hafnium titanium nitride (Hf3TiN4) [C2/m], B_N center (site 1 of 5), 1 of 24 replaced
functional: HSE
average DOS within approximately ±0.4 eV of the Fermi level: 0.282 states/eV per atom

Ti-Au compound TiAu2 [I4/mmm], Ge_Au center, 1 of 18 replaced
functional: GGA-PBEsol
average DOS within approximately ±0.4 eV of the Fermi level: 0.736 states/eV per atom
near-EF spin polarization: 13.96 %
total spin moment per cell: 3.14 Bohr magnetons
maximum local spin moment: 0.574 Bohr magnetons

Mg-Y-Rh compound MgY3Rh8 [Cm], neutral Rh_Y center (next to 3 Mg, 12 Rh and 1 Y), 36-atom simulation cell
functional: r²SCAN
average DOS within approximately ±0.4 eV of the Fermi level: 0.830 states/eV per atom

Y-Pd-Au-Al compound Y2PdAuAl4 [Amm2], neutral Y_Al center (5-fold site), 32-atom simulation cell
functional: HSE
average DOS within approximately ±0.4 eV of the Fermi level: 0.256 states/eV per atom

barium palladium tin phosphide (BaPd4SnP2) [P4/mmm], neutral V_Ba center, 32-atom simulation cell
functional: GGA-PBEsol
average DOS within approximately ±0.4 eV of the Fermi level: 0.570 states/eV per atom

Sr-Pd-In compound SrPdIn4 [P21/m], Au_Pd center, 1 of 4 replaced
functional: r²SCAN
average DOS within approximately ±0.4 eV of the Fermi level: 0.347 states/eV per atom

lanthanum iridium germanide (LaIrGe) [P213]
functional: r2SCAN+D3(BJ)-ATM
average DOS within approximately ±0.4 eV of the Fermi level: 0.355 states/eV per atom

Y3Zn2Al3 [Cmcm], neutral Y interstitial, 48-atom cell
functional: HSE
average DOS within approximately ±0.4 eV of the Fermi level: 0.516 states/eV per atom

Rh-Pt-Ga compound Rh3PtGa2 [P2/m], neutral V_Rh center (12-fold site), 24-atom simulation cell
functional: GGA-PBEsol
average DOS within approximately ±0.4 eV of the Fermi level: 0.721 states/eV per atom

niobium tungsten molybdenum carbide (Nb2W2MoC5) [P3m1], neutral V_Mo center, 40-atom simulation cell
functional: v2-sregTM
average DOS within approximately ±0.4 eV of the Fermi level: 0.405 states/eV per atom

Mn-Fe-Co-Ni compound MnFe2Co2Ni7 [P4/mmm], Al_Fe center, 1 of 8 replaced
functional: r²SCAN
average DOS within approximately ±0.4 eV of the Fermi level: 0.619 states/eV per atom
near-EF spin polarization: -51.53 %
total spin moment per cell: 67.73 Bohr magnetons
maximum local spin moment: 3.621 Bohr magnetons

La4B2N5 [C2/m], neutral V_B center, 33-atom simulation cell
functional: optB88-vdW
average DOS within approximately ±0.4 eV of the Fermi level: 0.126 states/eV per atom

Sc-Ti-Mn compound ScTiMn4 [F-43m], neutral V_Sc center, 24-atom simulation cell
functional: r2SCAN+rVV10
remark: doubtful
average DOS within approximately ±0.4 eV of the Fermi level: 0.961 states/eV per atom
near-EF spin polarization: -13.28 %
total spin moment per cell: 15.99 Bohr magnetons
maximum local spin moment: 2.424 Bohr magnetons

ditantalum silicide (Ta2Si) [Pnma]
functional: r²SCAN
average DOS within approximately ±0.4 eV of the Fermi level: 0.331 states/eV per atom

lithium titanium cobalt silicide (LiTi3Co8Si4) [Pm-3m]
functional: GGA-PBEsol
remark: doubtful
average DOS within approximately ±0.4 eV of the Fermi level: 0.527 states/eV per atom

Sc-Ni-Sn compound Sc3Ni8Sn [Cm], neutral Sc_Ni center (site 2 of 4), 36-atom simulation cell
functional: vdW-DF-C09
average DOS within approximately ±0.4 eV of the Fermi level: 0.821 states/eV per atom

Ru-Cu-Al compound Ru2Cu3Al10 [P-1], neutral V_Al center (site 1 of 5), 30-atom simulation cell
functional: r²SCAN
average DOS within approximately ±0.4 eV of the Fermi level: 0.415 states/eV per atom

NbW2S5Te [Cm], As_S center (site 2 of 5), dopant: As, 10%
functional: TASK
average DOS within approximately ±0.4 eV of the Fermi level: 0.404 states/eV per atom

Ti-Nb-Mo compound TiNbMo [P3m1]
functional: r²SCAN
average DOS within approximately ±0.4 eV of the Fermi level: 1.074 states/eV per atom

Mg-Cu-In compound Mg4CuIn [C2/c]
functional: GAM
average DOS within approximately ±0.4 eV of the Fermi level: 0.391 states/eV per atom

Y6GeP2Se3 [P-1], neutral V_Se center (site 1 of 2), 36-atom simulation cell
functional: HSE
average DOS within approximately ±0.4 eV of the Fermi level: 0.265 states/eV per atom

scandium iron telluride (Sc6FeTe2) [P-62m], Mn_Fe center, dopant: Mn, 25%
functional: r²SCAN
average DOS within approximately ±0.4 eV of the Fermi level: 0.912 states/eV per atom

Sr-La-Au compound SrLa5Au6 [C2/m], Ga_Au center (next to 6 Au, 6 La and 2 Sr), 1 of 18 replaced
functional: HSE
average DOS within approximately ±0.4 eV of the Fermi level: 0.588 states/eV per atom

La3Ag4Sn2Ge2 [C2/m]
functional: r²SCAN
average DOS within approximately ±0.4 eV of the Fermi level: 0.280 states/eV per atom